Simulation summary

crystal & symmetry & system & theory & theoretical energy gap [eV] \\
\hline
LaPt$_{3}$Sb(100) surface & I4mm, No. 107 & 12.5 Å slab & hybrid DFT (HSE06) & 0.00 \\